DFT results

Formula  Symmetry  Functional  Result
La$_2$MgGa$_4$Al$_3$  P$\bar{4}$m2  r²SCAN  shortest Ga–Al distance 2.49 Å; shortest Mg–Ga distance 2.68 Å; shortest La–Al distance 3.36 Å
SrCu2BS4  I-42m  r²SCAN  shortest B–S distance 1.93 Å; shortest Cu–S distance 2.36 Å; shortest Sr–S distance 2.94 Å
Nb$_3$GaCN  P$\bar{3}$m1  r²SCAN  shortest Nb–N distance 2.18 Å; shortest Nb–C distance 2.19 Å; shortest Nb–Ga distance 2.83 Å
Cs2PuBr4  I4/mmm  r2SCAN+U  shortest Pu–Br distance 2.95 Å; shortest Cs–Br distance 3.56 Å